Computed values

* NaTaO3 perovskite, (001) film, -1% biaxial epitaxial strain, Pnma: r²SCAN+rVV10 (remark: not checked against measurements) mean bond length of Na 2.489 Å, shortest bond of Na 2.346 Å, effective coordination number of Na 7.5, largest displacement of Na from its ideal site 0.16 Å, mean bond length of Ta 1.974 Å, shortest bond of Ta 1.969 Å